Computed values

NbSi₂ [P6₂22, No. 180], Pd diffusing by the vacancy mechanism, Nb-site substitutional–vacancy pair, vacancy also on the Nb site by RPBE on r2SCAN geometries (remark: not checked against measurements) -> solute–vacancy binding energy (positive = attractive) 0.23 eV
SiH3Cl adsorbed on Si-terminated NiSi2(111) precovered with 7.8 CO per nm², 1.15 nm² cell by rev-vdW-DF2 (remark: the surface itself rearranges; the layer rearranges into a lower form than its reference; an adsorbed state may be short-lived; the layer has a lower arrangement that the search missed; the layer is metastable) -> longest Si–H bond in the adsorbed species 1.49 Å, length of the Si–Cl bond in the adsorbed state 2.08 Å
wurtzite ZnO(101̄0), hydroxylated with 3.0 nm⁻² terminal OH, 3.0 nm⁻² bridging OH and 3.0 nm⁻² H₂O, reaction O-H* + AlMe2(OiPr) → O-AlMe(OiPr)* + CH4 (first ligand exchange), A = 1.34 nm² per surface cell by transition-state theory on ωB97M-V//r2SCAN+rVV10 (remark: r2SCAN+rVV10 missed its lab check on barriers) -> common logarithm of the rate constant in s⁻¹ for the adsorbed reactant to cross the barrier at 100 °C 0.4, common logarithm of the rate constant in s⁻¹ for the adsorbed reactant to cross the barrier at 200 °C 3.0, common logarithm of the rate constant in s⁻¹ for the adsorbed reactant to cross the barrier at 300 °C 4.7, common logarithm of the rate constant in s⁻¹ for the adsorbed reactant to cross the barrier at 400 °C 5.9
the reaction MoH* + H* → Mo* + H2* on Mo/Si-terminated tetragonal MoSi2(110) by rev-vdW-DF2 (remark: this method missed its lab check) -> activation energy E_a (reference: reactants adsorbed separately) 0.38 eV
TaN(100) (cubic, clean, distorted), C atom (bonded to 3 H and C; one of 4 alike) of intact adsorbed Zr(NEtMe)4, coverage = 0.65/nm2 by RPBE ΔSCF on r2SCAN+rVV10 geometries (remark: not checked against measurements; the thin slab distorts; the surface is metastable, as it has a lower form; the slab is probably too thin, so it may be 0.4 eV off; the hole is probably overscreened in this small cell; a charge-transfer final state, so the main line may lie higher) -> core-level C 1s binding-energy shift (relative to C bonded to 3 H and C in gaseous Zr(NEtMe)4, after adding the adsorbate-free surface's work function) -0.60 eV
a Si vacancy near the interface of HfO2/SiO2 on Si0.75Ge0.25(001) strained to Si, 7.3 Å into the Si0.75Ge0.25 from interface 4, the lower (001) face of Si0.75Ge0.25 against SiO2, at a site bonded to 1 Ge + 3 Si, Fermi level at the VBM of Si0.75Ge0.25, against Si by HISS (remark: one site in one model; a nearby site is lower; a lower state of another sort isn't counted; includes a wider rearrangement of the stack; not checked against measurements) -> defect formation energy E_f for q = 0 4.10 eV
BaTiO₃ (perovskite, 8 f.u. cell, 6 Nd in place of Ba, 6 Al in place of Ti), one quasi-random cell, stress-free, space group Ama2, pseudocubic axes a ≤ b ≤ c, single domain at 0 K and fixed strain by DFT-LDA (remark: the same calculation in r2SCAN+rVV10 missed its lab check) -> smallest eigenvalue of the static dielectric tensor 28.8, intermediate principal component of the diagonalized static dielectric tensor 31.9, max. principal static k-value 34.0
hydroxylated α-Al₂O₃(0001) slab carrying 15.3 bridging OH groups per square nanometre, reaction O-H* + Ti(C5Me5)(OMe)3 → O-Ti(C5Me5)(OMe)2* + MeOH (first ligand exchange), in-plane supercell area of 1.37 nm² by r2SCAN+rVV10 (remark: this method missed its lab check on barriers) -> forward barrier from the adsorbed state 1.34 eV, E_TS relative to the separated reactants 0.22 eV, overall barrier E_b (biggest climb from any state to a downstream state, up to and including desorption) 1.34 eV